Calculated properties

hybrid DFT (HSE06) gives CsRbPbCd2Se4 [Cm] a volume of 33 Å³/atom.

DFT (r2SCAN) gives a (100) slab of Ga5P2As2Sb [C2] (8.9-Å-thick slab) an electron affinity of 3.7 eV.